The reaction MoCp2H2 → C10H11Mo* + H* (by C-H scission; MoCp2H2 = bis(cyclopentadienyl)dihydridomolybdenum) at a full inhibitor layer of acetylacetone (enol) (bound by Hacac → C5H7O2* + ½ H2; 3.3 per nm²), less one molecule per cell, on bare Mo(110) (1.54 nm² cell, gas at 10 Pa) was studied in transition-state theory on optB88-vdW//r2SCAN+rVV10 (remark: not checked against measurements; the top may be a constrained point on the way into the layer; with estimated vibrations), where its Arrhenius activation energy at 250 °C, relative to the adsorbed state equals 1.94 eV, its log10[k(250 °C)/s⁻¹] for the adsorbed precursor state reacting equals -6.8, its log10(k_rev/s⁻¹) at 250 °C equals 9.2 and its log10 of the reaction probability per impingement at T = 250 °C equals -16.0. Within r2SCAN+rVV10, the reaction O-H* + Ru(EtCp)2 → O-Ru(EtCp)* + EtCpH (Ru(EtCp)2 = bis(ethylcyclopentadienyl)ruthenium) at a full inhibitor layer of butanoic acid (bound by nPrCOOH + OH* → C4H7O2* + H2O; 3.4 per nm²) on OH-terminated amorphous SiO₂ (4.1 OH nm⁻²) (lateral cell area: 1.45 nm²) (remark: not checked against measurements; a higher saddle may lie on the way; one patch of a glass that a learned potential made; the slab has a lower form) is found to have an ETS relative to the separated reactants of 3.23 eV and an activation energy from the adsorbed state of 4.09 eV. An In atom (bonded to 5 O at 2.05 to 2.24 Å) (the lower in coupling of 2 such) in low-density non-crystalline InGaZnO₄ (mass density 4.75 g/cm³) (quenched, defect-free, sample ID 3) was studied in LAK on r2SCAN geometries (remark: such values missed their lab check, which had only other elements; a learned potential made the glass), where its ¹¹⁵In NMR quadrupolar coupling parameter C_Q equals -210 MHz. AsH3 adsorbed on bare RuAl(110) (coverage 1.00 per nm², intact) was studied in RPBE (remark: the same calculation in r2SCAN+rVV10 missed its lab check; at best metastable, as a reacted form is lower in r2SCAN+rVV10), where its adsorption energy, defined as E(adsorbate/surface) − E(surface) − E(free adsorbate) equals -0.87 eV.